Computed values

* reaction Ru(hfac)2(CO)2* → Ru(hfac)2(CO)* + CO* on Ru(0001), hfac: hexafluoroacetylacetonate: rev-vdW-DF2 Ru-C distance in the transition state (breaking bond) 2.36 Å, magnitude of the transition state's imaginary frequency (rigid slab) 37 cm-1, net Bader charge on the adsorbate in the transition state -1.56 e, zero-point correction to the forward barrier 0.03 eV